DFT results

Compound & Space group & System & Theory & Result \\
\hline
NiCuAl & Imm2 & (010) surface, 8.3 Å film & DFT (PBE) & average nearest-neighbor distance ⟨dNN⟩ 2.462 Å; distance between the top and bottom atomic planes of the slab 6.729 Å; smallest interatomic separation 2.433 Å \\
hexagonal RhB(10-10) surface & - & 11.6 Å film & DFT (PBEsol) & average nearest-neighbor distance ⟨dNN⟩ 2.085 Å; distance between the top and bottom atomic planes of the slab 10.50 Å; smallest interatomic separation 1.962 Å \\
I-WCu2S4 & - & two-dimensional (2D) nanosheet, 3 layers & PBE+D3(BJ) & average nearest-neighbor distance ⟨dNN⟩ 2.261 Å; vertical distance between the top and bottom atoms 12.45 Å; avg. interlayer spacing 4.919 Å \\
TaVC2 & R-3m & (11-20) surface, 6.2 Å film & DFT (PBE) & average nearest-neighbor distance ⟨dNN⟩ 2.029 Å; distance between the top and bottom atomic planes of the slab 4.623 Å; smallest interatomic separation 1.942 Å \\
sodium silver oxide (NaAgO2) & C2/m & (1 0 0) facet, 11.2 Å film & DFT (PBEsol) & average nearest-neighbor distance ⟨dNN⟩ 2.093 Å; distance between the top and bottom atomic planes of the slab 8.982 Å; smallest interatomic separation 1.996 Å \\
vanadium niobium nitride (VNbN2) & P-6m2 & (11-20) facet, 8.5 Å film & DFT (PBEsol) & average nearest-neighbor distance ⟨dNN⟩ 2.028 Å; distance between the top and bottom atomic planes of the slab 7.100 Å; smallest interatomic separation 1.897 Å \\
ε-GaTe & P-6m2 & two-dimensional (2D) nanosheet, 1 layer & PBE+D3(BJ) & average nearest-neighbor distance ⟨dNN⟩ 2.565 Å; vertical distance between the top and bottom atoms 5.019 Å; a-axis length 4.075 Å \\
zinc chloride (ZnCl2) & R-3m & two-dimensional (2D) nanosheet, 3 layers & rev-vdW-DF2 & average nearest-neighbor distance ⟨dNN⟩ 2.472 Å; vertical distance between the top and bottom atoms 14.42 Å; avg. interlayer spacing 5.833 Å \\